(10-13)-oriented CsCu3S2 surface (space group P-3m1), terminated by half a layer of CsCu2, with S beneath, from the bulk band edges by r²SCAN+rVV10 -> EA 2.88 eV
(100)-oriented ordered Mg0.75Cd0.25Te surface (space group P-4m2), Mg2Te2-terminated, with MgCdTe2 beneath, from the bulk band edges by r²SCAN+rVV10 -> EA 3.45 eV
(110)-oriented InKTe2 surface (space group I4/mcm), terminated by half a layer of K, with Te beneath, from the bulk band edges by hybrid DFT (HSE06) -> EA 2.08 eV
(101)-oriented BaHfTe3 surface (space group Pnma), terminated by half a layer of Te, with Ba beneath, from the bulk band edges by hybrid DFT (HSE06) -> EA 4.31 eV
CuSnIrS4 (space group Imma), (101) surface, ending in half a plane of Sn over Cu, from the bulk band edges by DFT (r2SCAN) -> EA 4.11 eV
Se2O5 (space group P21/c), (100) surface, ending in 2 O over 3 O, from the bulk band edges by hybrid DFT (HSE06) -> EA 4.48 eV
(100)-oriented ordered Mg0.25Zn0.75F2 surface (space group Cm), F-terminated, with Zn and 2 F beneath, from the bulk band edges by hybrid DFT (HSE06) -> EA 3.04 eV
(001)-oriented Sc2Se4Sr surface (space group Pnma), Se-terminated, with Sr beneath, from the bulk band edges by hybrid DFT (HSE06) -> EA 3.90 eV
(20-1)-oriented CaF8Sb2 surface (space group C2/m), F-terminated, with F beneath, from the bulk band edges by r²SCAN+rVV10 -> EA 1.58 eV
(100)-oriented CuInSiTe4 surface (space group I-4), terminated by half a layer of Te, with half a layer of Te and CuInSi beneath, from the bulk band edges by r²SCAN+rVV10 -> EA 4.17 eV
Ni5O8 (space group C2/m), (110) surface, ending in O over Ni, from the bulk band edges by hybrid DFT (HSE06) -> EA 3.66 eV
(10-1)-oriented IrO4Y surface (space group P21/c), terminated by 2 O, with O beneath, from the bulk band edges by hybrid DFT (HSE06) -> EA 5.52 eV
(010)-oriented CuK2N6O12Sr surface (space group Fmmm), N-terminated, with K2O4 beneath, from the bulk band edges by hybrid DFT (HSE06) -> EA 3.49 eV
(120)-oriented ordered Ge0.4375Si0.5625 surface (space group P1), Ge4Si4-terminated, with Ge3Si5 beneath, from the bulk band edges by hybrid DFT (HSE06) -> EA 4.09 eV
(010)-oriented Cu2O7V2 surface (space group P-1), O-terminated, with O and Cu2O beneath, from the bulk band edges by DFT (r2SCAN) -> EA 5.86 eV
(001)-oriented Al6O11Sr2 surface (space group Pnnm), terminated by 2 O (out of AlO4), with Al2O2 beneath, from the bulk band edges by hybrid DFT (HSE06) -> EA 1.72 eV
(10-1)-oriented As4Ca3Ge2 surface (space group P21/c), Ge-terminated, with Ge and CaAs2 beneath, from the bulk band edges by DFT (r2SCAN) -> EA 3.31 eV
(001)-oriented Ba4MgN6Si2 surface (space group Fddd), Ba-terminated, with Ba and 2 N beneath, from the bulk band edges by hybrid DFT (HSE06) (remark: The ionisation energy lies outside the usual range, so it may be wrong) -> EA -1.02 eV
Ca2CuO3 (space group Immm), (001) surface, ending in O over Ca, from the bulk band edges by hybrid DFT (HSE06) -> EA 1.18 eV
(11-20)-oriented CuPt-ordered InAs0.5P0.5 surface, In2AsP-terminated, with In2AsP beneath, from the bulk band edges by r²SCAN+rVV10 -> EA 4.63 eV
(100)-oriented Mg2O4Ru surface (space group P4122), terminated by half a layer of O, with 2 Mg beneath, from the bulk band edges by DFT (r2SCAN) -> EA 3.14 eV
(112)-oriented Ba3Cu2O5 surface (space group Immm), terminated by half a layer of BaO, with Cu beneath, from the bulk band edges by DFT (r2SCAN) -> EA 2.82 eV
(101)-oriented Ba8H2OSb4 surface (space group I4/mmm), terminated by half a layer of BaO, with Ba beneath, from the bulk band edges by r²SCAN+rVV10 -> EA 1.59 eV
Cu2Ga2SeS3 (space group C2), (001) surface, ending in Cu over Se, from the bulk band edges by DFT (r2SCAN) -> EA 4.00 eV
(001)-oriented Cs2GaLi3O4 surface (space group Ibam), terminated by half a layer of Cs, with 2 O beneath, from the bulk band edges by hybrid DFT (HSE06) -> EA -2.50 eV
(210)-oriented luzonite-type In0.25Ga0.75As surface, terminated by half a layer of Ga, with As, Ga (out of InGa) and As beneath, from the bulk band edges by r²SCAN+rVV10 -> EA 4.25 eV
Cu2CdSiTe2S2 (space group C2), (110) surface, ending in half a plane of Cd over Te, from the bulk band edges by hybrid DFT (HSE06) -> EA 3.46 eV
Al2(SO4)(OH)3Cl·6H2O (space group C2/c), (31-1) surface, ending in H (out of O2H3) over 2 H, half a plane of O, H, O2H2 (out of O2H3) and OH, from the bulk band edges by r²SCAN+rVV10 -> EA 1.57 eV
(112)-oriented As2CaO8Zr surface (space group I-4m2), terminated by 2 O, with O beneath, from the bulk band edges by DFT (r2SCAN) -> EA 2.99 eV
(100)-oriented BeCd2O3 surface (space group Cmc21), O-terminated, with Cd beneath, from the bulk band edges by hybrid DFT (HSE06) -> EA 4.13 eV
(001)-oriented B4BaO12Sb2 surface (space group C2/c), terminated by half a layer of Sb, with O beneath, from the bulk band edges by hybrid DFT (HSE06) -> EA 2.57 eV
InGeS3 (space group C2/m), (20-1) surface, ending in S over InS, from the bulk band edges by hybrid DFT (HSE06) -> EA 4.56 eV